Computed values

Formula; Space group; Method; Lowest zone-center optical phonon frequency (negative if imaginary) [cm⁻¹]
Mo-Zn-Al compound MoZnAl2; I-4m2; WC; 149.8